Calculated properties

## hexagonal SiC (silicon carbide) [P63mc], Ni dopant on the Si sublattice at the C core of the 90° Shockley partial on the basal plane, 4H polytype, Burgers vector 1/3⟨1-100⟩, line along ⟨11-20⟩, glide plane (0001), core structure: glide set, with the single-period reconstruction, one defect per 12.3 Å of line
HSE06 on r2SCAN geometries results
remark: the same calculation in r2SCAN missed its lab check in Si
Eb to the dislocation (Eb > 0 attractive), EF − E_VBM = 0.51 eV: 1.57 eV
Eb to the dislocation (Eb > 0 attractive), EF − E_VBM = 2.61 eV: 0.72 eV

## Si [Fd-3m], Rh on Si's site at the perfect 60° dislocation, Burgers vector 1/2⟨110⟩, line along ⟨110⟩, glide plane (111), core structure: glide set, with a 5/7 ring and its core atoms paired along the line, one defect per 15.4 Å of line
dielectric-dependent r2SCAN hybrid on r2SCAN geometries results
remark: the same calculation in r2SCAN missed its lab check
binding energy to the dislocation (positive = attractive) for a mid-gap Fermi level, charge state -1 at the core and +1 in the bulk: 1.25 eV

## cubic GaAs (gallium(III) arsenide) [F-43m], H_i at the As-terminated core of the Lomer dislocation, Burgers vector 1/2⟨110⟩, line along ⟨110⟩, glide plane (001), core structure: 5/7 ring, one defect per 16.0 Å of line
DFT-r2SCAN results
remark: this method missed its lab check in Si; may be much too strong, as the cell's other dislocations add to the shear; includes the potential of a charged line, which depends on the cell; the crystal between the cell's cores is strongly sheared
Eb to the dislocation (Eb > 0 attractive), EF − E_VBM = 0.24 eV: 0.51 eV
Eb to the dislocation (Eb > 0 attractive), EF − E_VBM = 0.37 eV: 0.77 eV